PBEsol gives the (112̄0) face of ordered AlP₀.₇₅As₀.₂₅ (space group No. 160) (7.8-Å-thick slab) an electron affinity (EA) of 4.45 eV.
HSE06@PBE predicts that the (100) face of tetragonal hafnium(IV) oxide (19.5-Å-thick slab) (remark: doubtful: the k-points may have missed a band edge, or a crossing of bands) has an electron affinity (EA) of 1.25 eV. Experimentally, HfO2 (phase not stated) has an electron affinity of 2.7 eV.
rev-vdW-DF2 gives a sheet of Ni2Cl3Br (space group C2/m) (2 layers) an electron affinity (EA) of 5.70 eV.
revPBE+D3 predicts that the (110) face of SrCaPBr (space group No. 123) (6.1-Å-thick slab) has an electron affinity (EA) of 2.36 eV.
PBE0@PBE gives the (001) face of zabuyelite (dilithium carbonate) (5.6-Å-thick slab) an electron affinity (EA) of 0.45 eV.
optB88-vdW predicts that a freestanding sheet of Sn₂ScBiSb₂Te₈ (remark: doubtful) has an electron affinity (EA) of 4.09 eV.
PBE predicts that a (11-20) film of CsMgCl3 (about 7 Å thick (on the ordered crystal's own axes)) has an electron affinity (EA) of 2.02 eV.
HSE06@PBE predicts that a freestanding sheet of ordered W₀.₅Mo₀.₅Te₂ (space group No. 51) (2L) has an electron affinity (EA) of 3.43 eV.
LDA gives a freestanding sheet of rhombohedral boron nitride (2L) (remark: doubtful) an electron affinity (EA) of 1.76 eV. Experimentally, BN (cubic, F-43m) has an electron affinity of -0.3 eV.
HSE06@PBE gives the (112̄0) face of magnesium silicon nitride (MgSiN₂) (space group No. 156) (7.7-Å-thick slab) an electron affinity (EA) of 2.64 eV.
HSE06 gives the (110) face of zinc-blende mercury(II) selenide (space group No. 216) (6.6-Å-thick slab) an electron affinity (EA) of 4.31 eV.
rev-vdW-DF2 predicts that a freestanding sheet of ordered GaTe₀.₅Se₀.₅ (space group No. 186) (2L) (remark: doubtful) has an electron affinity (EA) of 4.85 eV.
revTPSS predicts that the (112̄0) face of indium gallium aluminum antimonide (InGaAlSb₃) (space group No. 156) (8.9-Å-thick slab) has an electron affinity (EA) of 3.99 eV.
PBE predicts that the (101̄0) face of HfSiC₂ (space group No. 186) (8.8-Å-thick slab) has an electron affinity (EA) of 4.00 eV.
HSE06@PBE gives a freestanding sheet of ordered MoSe₁.₅Te₀.₅ (space group No. 8) (2L) (remark: doubtful) an electron affinity (EA) of 3.27 eV.
revPBE gives the (100) face of SrPbZrTiO₆ (space group No. 82) (8.6-Å-thick slab) an electron affinity (EA) of 2.96 eV.
PBE gives the (112̄0) face of NbSiC₂ (space group No. 186) (6.4-Å-thick slab) an electron affinity (EA) of 3.61 eV.
PBEsol gives the (112̄0) face of ordered Mg₀.₅Cd₀.₅S₀.₅Se₀.₅ (space group No. 156) (10.4-Å-thick slab) an electron affinity (EA) of 3.97 eV.
r2SCAN gives the (100) face of CdZn₂S₂Se (space group No. 119) (9.9-Å-thick slab) an electron affinity (EA) of 3.84 eV.
r2SCAN gives the (010) face of In₂GaP₂As (space group No. 44) (18.4-Å-thick slab) an electron affinity (EA) of 4.00 eV.
RPBE predicts that the (11-20) surface of MgCd2Te3 (space group P3m1) (9.3 Å film) has an electron affinity (EA) of 3.61 eV.
PBEsol predicts that the (112̄0) face of ordered Ga₀.₇₅Al₀.₂₅As (space group No. 156) (10.1-Å-thick slab) has an electron affinity (EA) of 3.81 eV.
r2SCAN predicts that a freestanding sheet of molybdomenite (lead(II) selenite) (1L) has an electron affinity (EA) of 2.03 eV.
HSE06@PBE predicts that a freestanding sheet of W₂MoTeS₃Se₂ (remark: doubtful) has an electron affinity (EA) of 3.19 eV.
vdW-DF2 gives the (010) surface of Pb2O3 (space group Cmcm) (5.5 Å film) an electron affinity (EA) of 3.94 eV.
HSE06@PBE gives the (010) surface of InGa2As3 (space group Cmc21) (10.6 Å film) an electron affinity (EA) of 3.77 eV.
PBE gives the (112̄0) face of rhombohedral lanthanum gallium oxide (space group No. 167) (11.2-Å-thick slab) an electron affinity (EA) of 3.53 eV.
PBE gives the (112̄0) face of Be₃ZnS₂Te₂ (space group No. 160) (7.7-Å-thick slab) an electron affinity (EA) of 3.33 eV.
PBE predicts that a freestanding sheet of AlGa₅Te₃Se₃ (remark: doubtful) has an electron affinity (EA) of 3.86 eV.
PBEsol predicts that the (112̄0) face of ZnSnCTe (space group No. 160) (7.6-Å-thick slab) has an electron affinity (EA) of 4.39 eV.
PBEsol predicts that the (100) face of barium copper sulfide (BaCu₂S₂) (space group No. 139) (3.9-Å-thick slab) has an electron affinity (EA) of 1.89 eV.
r2SCAN+rVV10 predicts that a freestanding sheet of InTaS₂Se₂ (space group No. 6) (1L) (remark: doubtful) has an electron affinity (EA) of 5.43 eV.